| Crystal | System | Functional | Remark | Core-level Zn 2p3/2 binding-energy shift (relative to the substrate's own line) [eV] |
|---|---|---|---|---|
| bare wurtzite ZnO(10-10) surface | surface Zn atom (bonded to 3 O, and to Cl of the adsorbate; 0.1 Å below the adsorbate-free surface's top heavy atom) beside the adsorbed product of the step TiCl3* → TiCl2* + Cl* (earlier: TiCl4 dissociates at its bond to Cl), adsorbed at a surface density of 0.75 × 10¹⁴ per cm² | HSE06 ΔSCF on r²SCAN+rVV10 geometries | its lab check passed, but had no case like this; the product may have lower forms | 1.02 |